First-principles data

At the DFT (r2SCAN) level, a cadmium atom occupying a scandium lattice site in ScTe (space group P63/mmc, #194) (1 in every 16 substituted) shows a substitution energy of 2.18 eV.
At the OFR2 level, a silicon atom occupying an arsenic lattice site (site 1 of 2) in SrLaAs2O8 (space group I-4, #82) (1 in every 4 substituted) (remark: doubtful: it includes the strain energy of another functional's geometry) shows a substitution energy of -2.18 eV.
According to SevenNet-l3i5 (machine-learned potential), a gallium atom occupying a manganese lattice site in a sheet of VMn3Te8 (1 in every 9 substituted) has a substitution energy of 0.10 eV.
According to PET-OMat-S (machine-learned potential), a zirconium atom occupying a cerium lattice site in CeCoGe3 (space group I4mm, #107) (1 in every 5 substituted) has a substitution energy of 1.58 eV.